Simulation summary

Zr (space group P63/mmc) by r2SCAN => N(E_F) 1.35 per eV per atom
chromium heminitride (space group P2₁/c, monoclinic) by r2SCAN => N(E_F) 0.16 per eV per atom